Calculated properties

At the rev-vdW-DF2 level, SiF₂I₂ surface species on a NiSi₂(111) slab with silicon termination shows a F-Si bond length within the adsorbate of 1.59 Å and a Si-I bond length within the adsorbate of 2.43 Å. At the rev-vdW-DF2 level, SiH2F2 adsorbed on Si-terminated CoSi2(111) shows a F-Si bond length within the adsorbate of 1.60 Å and a Si-H bond length within the adsorbate of 1.48 Å. According to rev-vdW-DF2, SiH₃F surface species on an WSi₂(112) slab (tetragonal, Si-terminated) has a F-Si bond length within the adsorbate of 1.61 Å and a Si-H bond length within the adsorbate of 1.49 Å. According to rev-vdW-DF2, SiCl3F adsorbed on Si-terminated hexagonal MoSi2(10-11) has a F-Si bond length within the adsorbate of 1.59 Å and a longest Si-Cl bond length within the adsorbate of 2.04 Å.